First-principles data

the aqueous cleavage of the Si-N bond of Si(OH)3-NHSiH3 (a cluster model of silicon nitride) by HF with acetic acid, 3 further explicit waters, etchant at 1 mol/L, its parts already together, associative path / ωB97M-V/SMD//B3LYP-D4 (remark: this method missed its lab check; ωB97M-V's Si-N barriers are far below those from measured etch rates) / gas-phase electronic contribution to the activation free energy at 25 °C: -42.3 kJ mol⁻¹ / continuum solvation contribution to the Gibbs energy of activation at 25 °C: 12.2 kJ mol⁻¹ / ZPE contribution to ΔG‡ at 25 °C: 11.2 kJ mol⁻¹ / finite-temperature enthalpy correction to the Gibbs free energy barrier (without ZPVE) at 25 °C: -0.5 kJ mol⁻¹ / -TΔS term in the Gibbs free energy barrier at 25 °C: 55.5 kJ mol⁻¹
Al-N cleavage by H3PO4(aq) in a model of AlN in alkali (cluster: [Al(OH)3-NH2]⁻), explicit solvation by 3 further H2O, 1 mol dm⁻³ etchant, mechanism in which the metal first coordinates the new ligand / ωB97M-V/SMD//B3LYP-D4 (remark: this method missed its lab check; the metal has fewer neighbors than in many solids, so may react far more easily than its film; the metal may hold too few waters; ωB97M-V's barriers on metals are below measured ones) / gas-phase electronic contribution to the activation free energy at 25 °C: 13.5 kJ mol⁻¹ / continuum solvation contribution to the Gibbs energy of activation at 25 °C: 28.4 kJ mol⁻¹ / ZPE contribution to ΔG‡ at 25 °C: -14.8 kJ mol⁻¹ / finite-temperature enthalpy correction to the Gibbs free energy barrier (without ZPVE) at 25 °C: 3.7 kJ mol⁻¹ / -TΔS term in the Gibbs free energy barrier at 25 °C: -8.9 kJ mol⁻¹
aqueous cleavage of the Si-O bond of Si(CH3)(OH)2-OSiH3 (a cluster model of a low-k organosilicate) by HF with acetic acid, 3 more waters included explicitly, 1 mol dm⁻³ etchant with its components already associated, proceeds associatively / ωB97M-V/SMD//B3LYP-D4 (remark: this method missed its lab check) / gas-phase electronic contribution to the activation free energy at 25 °C: -9.0 kJ mol⁻¹ / continuum solvation contribution to the Gibbs energy of activation at 25 °C: -1.4 kJ mol⁻¹ / ZPE contribution to ΔG‡ at 25 °C: 11.1 kJ mol⁻¹ / finite-temperature enthalpy correction to the Gibbs free energy barrier (without ZPVE) at 25 °C: -3.2 kJ mol⁻¹ / -TΔS term in the Gibbs free energy barrier at 25 °C: 61.5 kJ mol⁻¹
aqueous Ge–Ge hydrolysis of the germanium model cluster Ge(GeH3)3–GeH3, extra explicit H2O: 3, medium: pure water, mechanism: direct with no adduct / ωB97M-V/SMD//B3LYP-D4 (remark: this method missed its lab check; rough, as its top isn't a saddle; ωB97M-V's barriers for Ge and SiGe are far above those from measured etch rates) / gas-phase electronic contribution to the activation free energy at 25 °C: 320.7 kJ mol⁻¹ / continuum solvation contribution to the Gibbs energy of activation at 25 °C: -172.5 kJ mol⁻¹ / ZPE contribution to ΔG‡ at 25 °C: -4.8 kJ mol⁻¹ / finite-temperature enthalpy correction to the Gibbs free energy barrier (without ZPVE) at 25 °C: 2.4 kJ mol⁻¹ / -TΔS term in the Gibbs free energy barrier at 25 °C: 38.4 kJ mol⁻¹
aqueous oxidation of the Ge-Ge bond of Ge(GeH3)(SiH3)(OH)-GeH3 (a cluster model of SiGe) by peracetic acid, single-step oxidation in 1 M etchant, 3 extra water molecules treated explicitly / ωB97M-V/SMD//B3LYP-D4 (remark: this method missed its lab check; B3LYP-D4 and ωB97M-V disagree, so the saddle may be misplaced; probably too high, as this functional overestimates saddles with a long O-O bond; ωB97M-V's barriers for Ge and SiGe are far above those from measured etch rates) / gas-phase electronic contribution to the activation free energy at 25 °C: 59.4 kJ mol⁻¹ / continuum solvation contribution to the Gibbs energy of activation at 25 °C: 12.8 kJ mol⁻¹ / ZPE contribution to ΔG‡ at 25 °C: 2.5 kJ mol⁻¹ / finite-temperature enthalpy correction to the Gibbs free energy barrier (without ZPVE) at 25 °C: 0.3 kJ mol⁻¹ / -TΔS term in the Gibbs free energy barrier at 25 °C: 56.6 kJ mol⁻¹
Zr–O bond cleavage in Zr(OH)3-OZr(OH)3 (a cluster model of ZrO2) by HF together with H3O⁺ in aqueous solution, pathway with the new ligand coordinating to the metal first, 3 additional explicit waters, preformed etchant complex at 1 mol/L / ωB97M-V/SMD//B3LYP-D4 (remark: this method missed its lab check; the metal has fewer neighbors than in many solids, so may react far more easily than its film; the metal may hold too few waters; ωB97M-V's barriers on metals are below measured ones; forms with a further bridge, which can be much lower, were left out) / gas-phase electronic contribution to the activation free energy at 25 °C: 46.9 kJ mol⁻¹ / continuum solvation contribution to the Gibbs energy of activation at 25 °C: 12.0 kJ mol⁻¹ / ZPE contribution to ΔG‡ at 25 °C: -6.2 kJ mol⁻¹ / finite-temperature enthalpy correction to the Gibbs free energy barrier (without ZPVE) at 25 °C: 0.5 kJ mol⁻¹ / -TΔS term in the Gibbs free energy barrier at 25 °C: -3.3 kJ mol⁻¹
aqueous Ga(OH)2(H2O)-NHGa(OH)2(H2O) + H3PO4 reaction (Ga–N cleavage, GaN cluster model), explicit solvation by 3 further H2O, 1 mol dm⁻³ etchant, mechanism in which the metal first coordinates the new ligand / ωB97M-V/SMD//B3LYP-D4 (remark: this method missed its lab check; the metal has fewer neighbors than in many solids, so may react far more easily than its film; the metal may hold too few waters; ωB97M-V's barriers on metals are below measured ones; forms with a further bridge, which can be much lower, were left out) / gas-phase electronic contribution to the activation free energy at 25 °C: 77.1 kJ mol⁻¹ / continuum solvation contribution to the Gibbs energy of activation at 25 °C: 4.3 kJ mol⁻¹ / ZPE contribution to ΔG‡ at 25 °C: -10.3 kJ mol⁻¹ / finite-temperature enthalpy correction to the Gibbs free energy barrier (without ZPVE) at 25 °C: 0.5 kJ mol⁻¹ / -TΔS term in the Gibbs free energy barrier at 25 °C: -2.1 kJ mol⁻¹
the aqueous cleavage of the B-O bond of [B(OH)3-OSiH3]⁻ (a cluster model of borosilicate glass) by acid hydrolysis with H3O⁺, 3 further explicit waters, etchant at 1 mol/L, dissociative path / ωB97M-V/SMD//B3LYP-D4 (remark: this method missed its lab check) / gas-phase electronic contribution to the activation free energy at 25 °C: 43.5 kJ mol⁻¹ / continuum solvation contribution to the Gibbs energy of activation at 25 °C: -8.2 kJ mol⁻¹ / ZPE contribution to ΔG‡ at 25 °C: -3.3 kJ mol⁻¹ / finite-temperature enthalpy correction to the Gibbs free energy barrier (without ZPVE) at 25 °C: -0.5 kJ mol⁻¹ / -TΔS term in the Gibbs free energy barrier at 25 °C: 1.1 kJ mol⁻¹
the aqueous cleavage of the Si-O bond of SiH-O at a corner of the cage Si4O6, whose other corners bear H (a cluster model of hydrogen silsesquioxane) by HF with H3O⁺, 3 further explicit waters, etchant at 1 mol/L, its parts already together, associative path / ωB97M-V/SMD//B3LYP-D4 (remark: this method missed its lab check) / gas-phase electronic contribution to the activation free energy at 25 °C: -4.8 kJ mol⁻¹ / continuum solvation contribution to the Gibbs energy of activation at 25 °C: -15.5 kJ mol⁻¹ / ZPE contribution to ΔG‡ at 25 °C: 9.0 kJ mol⁻¹ / finite-temperature enthalpy correction to the Gibbs free energy barrier (without ZPVE) at 25 °C: -0.7 kJ mol⁻¹ / -TΔS term in the Gibbs free energy barrier at 25 °C: 57.3 kJ mol⁻¹
hydrolysis of Hf(OH)3–OHf(OH)3 (a cluster mimicking HfO2) at the Hf–O bond promoted by NH3(aq), hydrolysis reaction, 3 additional explicit waters, etchant concentration 1 mol/L / ωB97M-V/SMD//B3LYP-D4 (remark: this method missed its lab check; the metal has fewer neighbors than in many solids, so may react far more easily than its film; the metal may hold too few waters; ωB97M-V's barriers on metals are below measured ones; forms with a further bridge, which can be much lower, were left out) / gas-phase electronic contribution to the activation free energy at 25 °C: 62.0 kJ mol⁻¹ / continuum solvation contribution to the Gibbs energy of activation at 25 °C: -3.4 kJ mol⁻¹ / ZPE contribution to ΔG‡ at 25 °C: -1.1 kJ mol⁻¹ / finite-temperature enthalpy correction to the Gibbs free energy barrier (without ZPVE) at 25 °C: -1.7 kJ mol⁻¹ / -TΔS term in the Gibbs free energy barrier at 25 °C: 2.9 kJ mol⁻¹
Ga-O bond breaking by aqueous HF/H3O⁺ etchant in the Ga(OH)2(H2O)-OSi(OH)3 cluster model of Ga silicate, pathway with the new ligand coordinating to the metal first, 3 additional explicit waters, preformed etchant complex at 1 mol/L / ωB97M-V/SMD//B3LYP-D4 (remark: this method missed its lab check; the metal has fewer neighbors than in many solids, so may react far more easily than its film; the metal may hold too few waters; ωB97M-V's barriers on metals are below measured ones; forms with a further bridge, which can be much lower, were left out) / gas-phase electronic contribution to the activation free energy at 25 °C: 95.5 kJ mol⁻¹ / continuum solvation contribution to the Gibbs energy of activation at 25 °C: -43.3 kJ mol⁻¹ / ZPE contribution to ΔG‡ at 25 °C: -12.6 kJ mol⁻¹ / finite-temperature enthalpy correction to the Gibbs free energy barrier (without ZPVE) at 25 °C: -1.1 kJ mol⁻¹ / -TΔS term in the Gibbs free energy barrier at 25 °C: 1.2 kJ mol⁻¹
aqueous cleavage of the Si-O bond of Si(OSi(OH)3)2(OH)-OSi(OH)3 (a cluster model of SiO2) by water, 3 additional explicit water molecules, pure water, associative mechanism / ωB97M-V/SMD//B3LYP-D4 (remark: this method missed its lab check) / gas-phase electronic contribution to the activation free energy at 25 °C: 15.8 kJ mol⁻¹ / continuum solvation contribution to the Gibbs energy of activation at 25 °C: -1.9 kJ mol⁻¹ / ZPE contribution to ΔG‡ at 25 °C: 8.9 kJ mol⁻¹ / finite-temperature enthalpy correction to the Gibbs free energy barrier (without ZPVE) at 25 °C: -6.9 kJ mol⁻¹ / -TΔS term in the Gibbs free energy barrier at 25 °C: 63.9 kJ mol⁻¹